Computed values

polar orthorhombic HfO2 (space group 29) with cation-site Mg at 3.12% and compensating O vacancies on 1.56% of the O sublattice, (111) thin film under +1% epitaxial strain, equal biaxial, one Hf31MgO63 SQS supercell, single-domain, Cartesian 1 along the longest lattice vector of the polar cell, 3 along +P with fluorite as the zero of polarization | DFT-LDA (remark: not checked against measurements) | elastic constant C44 86 GPa | elastic constant C55 84 GPa | elastic constant C66 124 GPa
polar orthorhombic ZrO2 (space group 29) with cation-site Mg at 3.12% and compensating O vacancies on 1.56% of the O sublattice, (111) thin film under 0% epitaxial strain, equal biaxial, one Zr31MgO63 SQS supercell, single-domain, Cartesian 1 along the longest lattice vector of the polar cell, 3 along +P with fluorite as the zero of polarization | r2SCAN meta-GGA (remark: not checked against measurements) | elastic constant C44 79 GPa | elastic constant C55 73 GPa | elastic constant C66 110 GPa
polar orthorhombic HfO2 (space group 29) with cation-site Ca at 6.25% and compensating O vacancies on 3.12% of the O sublattice, (111) thin film under -2% epitaxial strain, equal biaxial, one Hf30Ca2O62 SQS supercell, single-domain, Cartesian 1 along the longest lattice vector of the polar cell, 3 along +P with fluorite as the zero of polarization | GGA-PBEsol (remark: not checked against measurements) | elastic constant C44 86 GPa | elastic constant C55 81 GPa | elastic constant C66 114 GPa
ZrO2:(V,N) in the polar Pca2₁ phase, 12.5% cation-site V and 6.25% anion-site N, no applied stress, random alloy modelled by one Zr28V4O60N4 SQS, single-domain, axis convention: 1 the longest axis, 3 parallel to P on the fluorite-referenced branch | r²SCAN+rVV10 (remark: not checked against measurements; the polar phase is strongly distorted; a more distorted form of the stress-free polar phase is lower) | elastic constant C44 71 GPa | elastic constant C55 41 GPa | elastic constant C66 82 GPa
polar orthorhombic (Pca21) ZrO2 with N on 3.12% of the anion sites and compensating vacancies on 1.56% of the O sites, (001) film at 0% biaxial strain, Zr32O61N2 cell, single domain, axis 1 the long one and 3 along the polarization as counted from fluorite | GGA-PBEsol (remark: not checked against measurements) | elastic constant C44 77 GPa | elastic constant C55 80 GPa | elastic constant C66 111 GPa
polar orthorhombic HfO2 (space group 29) with cation-site Be at 3.12% and compensating O vacancies on 1.56% of the O sublattice, (111) thin film under +2% epitaxial strain, equal biaxial, one Hf31BeO63 SQS supercell, single-domain, Cartesian 1 along the longest lattice vector of the polar cell, 3 along +P with fluorite as the zero of polarization | r²SCAN+rVV10 (remark: not checked against measurements) | elastic constant C44 85 GPa | elastic constant C55 59 GPa | elastic constant C66 103 GPa
polar Pca2₁ phase of ZrO2 with 12.5 cat.% Y and compensating vacancies on 3.12% of O sites, the Y filling adjacent cation planes perpendicular to b in turn, 0 GPa, relaxed Zr28Y4O62 supercell, single domain, 1-axis on the long axis, 3-axis on the polarization vector as defined from cubic fluorite | r²SCAN+rVV10 (remark: not checked against measurements; the polar phase is strongly distorted) | elastic constant C44 68 GPa | elastic constant C55 59 GPa | elastic constant C66 87 GPa
polar orthorhombic ZrO2 (space group 29) with cation-site Ba at 3.12% and compensating O vacancies on 1.56% of the O sublattice, (001) thin film under +3% epitaxial strain, equal biaxial, one Zr31BaO63 SQS supercell, single-domain, Cartesian 1 along the longest lattice vector of the polar cell, 3 along +P with fluorite as the zero of polarization | r²SCAN+rVV10 (remark: not checked against measurements) | elastic constant C44 72 GPa | elastic constant C55 42 GPa | elastic constant C66 74 GPa
Pca2₁ ZrO2 with Ca on 3.12% and Ta on 6.25% of the cation sites, no applied stress, random alloy modelled by one Zr29Ta2CaO64 SQS, single-domain, axis convention: 1 the longest axis, 3 parallel to P on the fluorite-referenced branch | DFT-LDA (remark: not checked against measurements) | elastic constant C44 86 GPa | elastic constant C55 92 GPa | elastic constant C66 129 GPa
Pca2₁ ZrO2 with 12.5% Ti on the cation sites, (111) thin film under -2% epitaxial strain, equal biaxial, one Zr28Ti4O64 SQS supercell, single-domain, Cartesian 1 along the longest lattice vector of the polar cell, 3 along +P with fluorite as the zero of polarization | r2SCAN meta-GGA (remark: not checked against measurements) | elastic constant C44 82 GPa | elastic constant C55 81 GPa | elastic constant C66 122 GPa
polar orthorhombic (Pca21) ZrO2 with Al on 9.38% of the cation sites and V on 9.38% of the cation sites, stress-free, one quasi-random Zr26Al3V3O64 cell, single domain, axis 1 the long one and 3 along the polarization as counted from fluorite | r2SCAN meta-GGA (remark: not checked against measurements; the polar phase is strongly distorted) | elastic constant C44 68 GPa | elastic constant C55 12 GPa | elastic constant C66 54 GPa
Si-doped polar orthorhombic (Pca2_1) ZrO2 with Si on 3.12% of the cation sites and uncompensated vacancies on 3.12% of the O sites, no applied stress, random alloy modelled by one Zr31SiO62 SQS, single-domain, axis convention: 1 the longest axis, 3 parallel to P on the fluorite-referenced branch | DFT-LDA (remark: not checked against measurements) | elastic constant C44 85 GPa | elastic constant C55 84 GPa | elastic constant C66 121 GPa
polar orthorhombic (Pca21) HfO2 with La on 6.25% of the cation sites, compensating vacancies on 1.56% of the O sites and uncompensated vacancies on 1.56% of the O sites, stress-free, one quasi-random Hf30La2O62 cell, single domain, axis 1 the long one and 3 along the polarization as counted from fluorite | r2SCAN meta-GGA (remark: not checked against measurements) | elastic constant C44 91 GPa | elastic constant C55 79 GPa | elastic constant C66 115 GPa
polar orthorhombic (Pca21) ZrO2 with Ce on 6.25% of the cation sites, (001) film at +2% biaxial strain, one quasi-random Zr30Ce2O64 cell, single domain, axis 1 the long one and 3 along the polarization as counted from fluorite | r²SCAN+rVV10 (remark: not checked against measurements) | elastic constant C44 80 GPa | elastic constant C55 65 GPa | elastic constant C66 95 GPa
ZrO2:(Y,F) in the polar Pca2₁ phase, 6.25% cation-site Y and 3.12% anion-site F, no applied stress, random alloy modelled by one Zr30Y2O62F2 SQS, single-domain, axis convention: 1 the longest axis, 3 parallel to P on the fluorite-referenced branch | HSE06 hybrid DFT (remark: not checked against measurements) | elastic constant C44 87 GPa | elastic constant C55 78 GPa | elastic constant C66 114 GPa
Pca2₁ ZrO2 with 6.25% Ge on the cation sites, (001) thin film under -2% epitaxial strain, equal biaxial, one Zr30Ge2O64 SQS supercell, single-domain, Cartesian 1 along the longest lattice vector of the polar cell, 3 along +P with fluorite as the zero of polarization | GGA-PBEsol (remark: not checked against measurements) | elastic constant C44 80 GPa | elastic constant C55 81 GPa | elastic constant C66 125 GPa
Pca2₁ Hf0.5Zr0.5O2 with 6.25% Ti on the cation sites, (001) thin film under -2% epitaxial strain, equal biaxial, one Hf15Zr15Ti2O64 SQS supercell, single-domain, Cartesian 1 along the longest lattice vector of the polar cell, 3 along +P with fluorite as the zero of polarization | r2SCAN meta-GGA (remark: not checked against measurements) | elastic constant C44 93 GPa | elastic constant C55 97 GPa | elastic constant C66 146 GPa
Gd,Si-codoped polar orthorhombic (Pca2_1) ZrO2 with Gd on 12.5% and Si on 6.25% of the cation sites and compensating vacancies on 3.12% of the O sites, no applied stress, random alloy modelled by one Zr26Gd4Si2O62 SQS, single-domain, axis convention: 1 the longest axis, 3 parallel to P on the fluorite-referenced branch | r2SCAN meta-GGA (remark: not checked against measurements; the polar phase is strongly distorted) | elastic constant C44 57 GPa | elastic constant C55 55 GPa | elastic constant C66 83 GPa
polar orthorhombic Hf0.5Zr0.5O2 (space group 29) with cation-site Ni at 9.38% and compensating O vacancies on 4.69% of the O sublattice, no applied stress, random alloy modelled by one Zr15Hf14Ni3O61 SQS, single-domain, axis convention: 1 the longest axis, 3 parallel to P on the fluorite-referenced branch | GGA-PBEsol (remark: not checked against measurements; the gap is narrow, which makes responses unsure) | elastic constant C44 59 GPa | elastic constant C55 67 GPa | elastic constant C66 81 GPa
polar orthorhombic ZrO2 (space group 29) with cation-site Al at 6.25% and compensating O vacancies on 1.56% of the O sublattice, (001) thin film under -1% epitaxial strain, equal biaxial, one Zr30Al2O63 SQS supercell, single-domain, Cartesian 1 along the longest lattice vector of the polar cell, 3 along +P with fluorite as the zero of polarization | r²SCAN+rVV10 (remark: not checked against measurements) | elastic constant C44 65 GPa | elastic constant C55 52 GPa | elastic constant C66 103 GPa
polar orthorhombic Hf0.5Zr0.5O2 (space group 29) with cation-site Sc at 6.25% and compensating O vacancies on 1.56% of the O sublattice, (111) thin film under +1% epitaxial strain, equal biaxial, one Hf15Zr15Sc2O63 SQS supercell, single-domain, Cartesian 1 along the longest lattice vector of the polar cell, 3 along +P with fluorite as the zero of polarization | r²SCAN+rVV10 (remark: not checked against measurements) | elastic constant C44 83 GPa | elastic constant C55 78 GPa | elastic constant C66 115 GPa
polar orthorhombic (Pca21) Hf0.5Zr0.5O2 with uncompensated vacancies on 1.56% of the O sites, stress-free, one quasi-random Hf16Zr16O63 cell, single domain, axis 1 the long one and 3 along the polarization as counted from fluorite | r2SCAN meta-GGA (remark: not checked against measurements) | elastic constant C44 91 GPa | elastic constant C55 89 GPa | elastic constant C66 129 GPa
Y,Ce-codoped polar orthorhombic (Pca2_1) Hf0.5Zr0.5O2 with Y on 6.25% and Ce on 3.12% of the cation sites and compensating vacancies on 1.56% of the O sites, no applied stress, random alloy modelled by one Zr15Hf14Y2CeO63 SQS, single-domain, axis convention: 1 the longest axis, 3 parallel to P on the fluorite-referenced branch | DFT-LDA (remark: not checked against measurements) | elastic constant C44 82 GPa | elastic constant C55 83 GPa | elastic constant C66 115 GPa
polar orthorhombic HfO2 (space group 29) with cation-site Y at 6.25% and compensating O vacancies on 1.56% of the O sublattice, (111) thin film under +2% epitaxial strain, equal biaxial, one Hf30Y2O63 SQS supercell, single-domain, Cartesian 1 along the longest lattice vector of the polar cell, 3 along +P with fluorite as the zero of polarization | r2SCAN meta-GGA (remark: not checked against measurements) | elastic constant C44 81 GPa | elastic constant C55 49 GPa | elastic constant C66 99 GPa